DFT results

crystal	space group	system	functional	remark	result
Hf	P6_3/mmc, No. 194	Li_{i} migration	PBEsol on r2SCAN geometries	not checked against measurements; activation energies built on it missed their lab check	migration barrier (along [001]) 0.21 eV; migration barrier (in all three dimensions) 0.61 eV
HfSiO4	I41/amd	Ta migration by the interstitial mechanism, path: the lowest for long-range travel along one line, charge +2	DFT-PBEsol	not checked against measurements	migration barrier 0.27 eV